r2SCAN+rVV10 gives Ca<sub>5</sub>MgN (Immm) a N 2p electron count per atom (filled states) of 4.9 and an occupied N 2p band center relative to the Fermi level of -2.74 eV.

r²SCAN predicts that Pd<sub>4</sub>BBi (C2/c) has a Bi 6p electron count per atom (filled states) of 3.0 and an occupied Bi 6p band center relative to the Fermi level of -3.94 eV.

r²SCAN predicts that Rh<sub>3</sub>PdSb<sub>2</sub> (Pmc2<sub>1</sub>) has a Rh 4d electron count per atom (filled states) of 8.5, an occupied Rh 4d band center relative to the Fermi level of -2.56 eV, a Pd 4d electron count per atom (filled states) of 9.4, an occupied Pd 4d band center relative to the Fermi level of -3.24 eV, a Sb 5s electron count per atom (filled states) of 1.5 and an occupied Sb 5s band center relative to the Fermi level of -10.83 eV.

r²SCAN gives Mg<sub>2</sub>NiSi (P6<sub>3</sub>/mmc) a Ni 3d electron count per atom (filled states) of 9.0, an occupied Ni 3d band center relative to the Fermi level of -2.58 eV, a Si 3p electron count per atom (filled states) of 3.9 and an occupied Si 3p band center relative to the Fermi level of -3.70 eV.

r2SCAN+rVV10 predicts that NaTl<sub>2</sub>GaBr<sub>4</sub> (P2/m) has a Tl 6s electron count per atom (filled states) of 1.9, an occupied Tl 6s band center relative to the valence band maximum of -4.64 eV, a Tl 6p electron count per atom (filled states) of 0.8, a Ga 4s electron count per atom (filled states) of 1.9, an occupied Ga 4s band center relative to the valence band maximum of -3.45 eV and a Ga 4p electron count per atom (filled states) of 0.9.

r2SCAN+rVV10 predicts that BaTeF (C2/m) has a Ba 5p electron count per atom (filled states) of 6.0, an occupied Ba 5p band center relative to the valence band maximum of -12.51 eV, a Te 5s electron count per atom (filled states) of 1.8, an occupied Te 5s band center relative to the valence band maximum of -10.17 eV, a Te 5p electron count per atom (filled states) of 4.7 and an occupied Te 5p band center relative to the valence band maximum of -1.59 eV.

r²SCAN gives Pd<sub>7</sub>AuGe<sub>2</sub> (I4/mmm) a Pd 4d electron count per atom (filled states) of 9.3, an occupied Pd 4d band center relative to the Fermi level of -2.95 eV, an Au 5d electron count per atom (filled states) of 9.7, an occupied Au 5d band center relative to the Fermi level of -3.98 eV, a Ge 4s electron count per atom (filled states) of 1.4 and an occupied Ge 4s band center relative to the Fermi level of -9.58 eV.

r²SCAN gives CaBiRuO6 (P-31c) a Bi 6s electron count per atom (filled states) of 1.1, an occupied Bi 6s band center relative to the valence band maximum of -9.02 eV, a Bi 6p electron count per atom (filled states) of 1.1, an occupied Bi 6p band center relative to the valence band maximum of -4.50 eV, a Ru 4d electron count per atom (filled states) of 5.5 and an occupied Ru 4d band center relative to the valence band maximum of -4.12 eV.

r2SCAN+rVV10 gives Cs<sub>2</sub>AgNp<sub>3</sub>S<sub>8</sub> (P1) a Cs 5p electron count per atom (filled states) of 6.0, an occupied Cs 5p band center relative to the valence band maximum of -8.33 eV, an Ag 4d electron count per atom (filled states) of 9.8, an occupied Ag 4d band center relative to the valence band maximum of -3.26 eV, a Np 6d electron count per atom (filled states) of 2.3 and a Np 5f electron count per atom (filled states) of 3.9.

r²SCAN predicts that Li<sub>4</sub>Cd<sub>2</sub>Sn (R-3m) has a Cd 4d electron count per atom (filled states) of 10, an occupied Cd 4d band center relative to the Fermi level of -9.16 eV, a Sn 5s electron count per atom (filled states) of 1.6, an occupied Sn 5s band center relative to the Fermi level of -7.07 eV, a Sn 5p electron count per atom (filled states) of 4.2 and an occupied Sn 5p band center relative to the Fermi level of -1.80 eV.

r²SCAN gives Ni<sub>2</sub>Pt<sub>6</sub>Zn (P4<sub>2</sub>/mnm) a Ni 3d electron count per atom (filled states) of 8.7, an occupied Ni 3d band center relative to the Fermi level of -1.94 eV, a Pt 5d electron count per atom (filled states) of 9.0, an occupied Pt 5d band center relative to the Fermi level of -3.41 eV, a Zn 3d electron count per atom (filled states) of 10 and an occupied Zn 3d band center relative to the Fermi level of -7.15 eV.

r²SCAN predicts that CaLaMg2Au4 (P4/mmm) has a La 5d electron count per atom (filled states) of 2.7, an occupied La 5d band center relative to the Fermi level of -2.70 eV, a La 4f electron count per atom (filled states) of 0.2, an occupied La 4f band center relative to the Fermi level of -2.62 eV, an Au 5d electron count per atom (filled states) of 9.7 and an occupied Au 5d band center relative to the Fermi level of -4.72 eV.